First-principles data

compound & symmetry & system & functional & remark & result & experimental value \\
\hline
CuZn$_{2}$Al(100) surface & #59 & film 8.6 angstroms in thickness & DFT-PBEsol & - & work function 4.51 eV & - \\
NbNiAs & - & (100)-oriented slab, approximately 9 Å thick, with Ge on the outermost As sites & DFT-r2SCAN & - & density of states within about 0.2 eV of the Fermi level 0.497 states/eV per atom & - \\
MgAg$_{2}$TiSe$_{4}$ & #82 & - & DFT-r2SCAN & - & bulk modulus 52 GPa & - \\
Mg$_{6}$La$_{2}$Ge$_{3}$ & - & (10$\bar{1}$0)-oriented slab, thickness ≈ 7 Å, indices referred to the ordered cell, Pb substituted for the outermost Ge & DFT-HSE06 & doubtful: this k-mesh is coarse for a metal & work function 3.81 eV & - \\
GaAlNAs(110) surface & #17 & film 10.7 angstroms in thickness & HSEsol & - & calculated smallest direct gap 0.942 eV & - \\
AuAg2 & I41/amd & neutral Ag vacancy (next to 8 Ag and 4 Au), 24-atom cell, Ag-rich & DFT (LDA) & doubtful: it includes the strain energy of another functional's geometry & defect formation energy 1.49 eV & - \\
NbRuCoAg & Pmmm & - & optB86b-vdW & doubtful: it includes the strain energy of another functional's geometry & energy of formation 0.10 eV/atom & - \\
CrVP$_{2}$O$_{8}$F$_{2}$ & #2 & neutral vacancy on the F sublattice, periodic cell with 28 atoms & DFT-r2SCAN & - & net spin moment of the cell 7 μB; largest spin moment on one atom 2.486 μB & - \\
BaO$_{6}$Cl$_{2}$ & #43 & N substituting for O (site 2 of 3), substituted fraction x = 1/24 & DFT-PBEsol & - & net spin moment of the cell 1 μB; largest spin moment on one atom 0.299 μB & - \\
Ba$_{3}$SrNb$_{2}$O$_{9}$ & #164 & Zr substituting for Nb, substituted fraction x = 1/4 & SCAN0 & - & calculated widest gap near the Fermi level 3.559 eV; calculated gap between filled and empty levels 0.000 eV; net spin moment of the cell 1 μB; largest spin moment on one atom 0.320 μB & - \\
La$_{3}$Co(001) surface & #62 & film 13.0 angstroms in thickness & DFT-PBEsol & - & calculated band gap 0.00 eV & bulk La3Co (D0_11, Pnma): band gap = 0 eV (a metal, no gap) \\
GaAl$_{5}$As$_{4}$Sb$_{2}$ & #156 & Pb substituting for Al (site 2 of 5), substituted fraction x = 1/20 & DFT-HSE06 & - & calculated gap between filled and empty levels 0.000 eV & - \\
NbRhCo$_{2}$ & #123 & Fe substituting for Rh, substituted fraction x = 1/8 & DFT-r2SCAN & - & spin polarisation near the Fermi level -71.01 %; net spin moment of the cell 15.08 μB; largest spin moment on one atom 2.342 μB & - \\
HfZrSe$_{2}$Te$_{2}$ & #164 & Bi substituting for Se (next to 3 Hf), substituted fraction x = 1/16 & PET-MAD-S 1.6 (machine-learned potential) & doubtful: it includes the strain energy of another functional's geometry & substitution energy 2.97 eV & - \\
CaCo$_{4}$Sn$_{6}$ & - & (001)-oriented slab, thickness ≈ 9 Å, indices referred to the ordered cell, Ge substituted for the outermost Sn & DFT (LDA) & - & electron affinity 4.75 eV & - \\
Zn2AlNO2 & Cmc21 & (100) surface, 9.5 Å film & PBEsol+D3(BJ) & - & electron affinity 3.68 eV & - \\
germanium diselenide (GeSe$_{2}$) & #122 & Sn substituting for Se, substituted fraction x = 1/32 & r2SCAN+rVV10 & - & substitution energy 1.12 eV & - \\
MgMoPt6 & P4/mmm & In substituting for Mg, 1 in 4 & AM05 & - & density of states within about 0.4 eV of the Fermi level 0.714 states/eV per atom & - \\
CdHg$_{2}$SeO$_{6}$(100) surface & #2 & film 11.9 angstroms in thickness & DFT-r2SCAN & - & surface energy 0.75 J/m2 & - \\
VCrFe$_{4}$Pt$_{18}$ & #139 & - & DFT-r2SCAN & not the ground state & volume 14.7 Å³/atom & - \\
BaAgBi & #194 & Cs substituting for Ba, substituted fraction x = 1/8 & DFT-r2SCAN & - & substitution energy 1.88 eV & - \\
Rb2KTaNb2O9 & P3m1 & - & DFT (LDA) & - & mean electron mass 0.49 m_e & - \\
MnAlSi & Pnma & (010) surface, 9.1 Å film & DFT-r2SCAN & doubtful & net moment 0.26 μB/atom & - \\
Sr$_{4}$Cu$_{2}$Al$_{3}$ & #12 & - & BEEF-vdW & - & density of states within about 0.2 eV of the Fermi level 0.658 states/eV per atom & - \\
germanium dioxide (GeO$_{2}$) & #46 & Sn substituting for Ge, dopant: Sn, 8.33% & DFT-HSE06 & - & lattice constant a 10.92 Å; lattice constant b 8.559 Å; lattice constant c 5.211 Å; mean distance from the doped site to its 4 nearest neighbours 1.925 Å; change in volume per atom 2.644 % & - \\
NbCu$_{2}$(100) surface & #139 & film 6.8 angstroms in thickness & DFT-r2SCAN & - & mean distance to the nearest neighbour 2.506 Å; distance between the film's outermost nuclei 5.317 Å; shortest distance between two atoms 2.439 Å & - \\
HfAuAg & #123 & - & vdW-DF & - & density of states within about 0.2 eV of the Fermi level 0.522 states/eV per atom & - \\
NaMgCuF$_{6}$ & #149 & neutral H interstitial defect, periodic cell with 27 atoms & DFT-r2SCAN & - & net spin moment of the cell 5 μB; largest spin moment on one atom 1.226 μB & - \\
Heusler TiCo2Al & Fm-3m & Hf substituting for Co, 1 in 16 & MACE-MPA-0 (machine-learned potential) & - & substitution energy 2.89 eV & - \\
NbW$_{2}$Mo$_{3}$(010) surface & #65 & film 14.2 angstroms in thickness & HISS & doubtful: it includes the strain energy of another functional's geometry & surface energy 4.80 J/m2 & - \\
InSbSSe$_{2}$ & - & neutral Se-on-In antisite in a sheet, periodic cell with 35 atoms & HSE12 & doubtful & electron affinity 4.35 eV & - \\
CrCo$_{2}$GaC & #123 & neutral Ga-on-Co antisite, periodic cell with 30 atoms & DFT-PBEsol & - & density of states within about 0.4 eV of the Fermi level 0.765 states/eV per atom; spin polarisation near the Fermi level -27.36 %; net spin moment of the cell 13.38 μB; largest spin moment on one atom 0.927 μB & - \\